According to LDA, Hg3S2Te (C2) (P1 chemical order, 13% hetero-pairs) has an energy difference ΔE with respect to the C2 arrangement having 27% dissimilar-atom pairs of -4.718 meV per atom.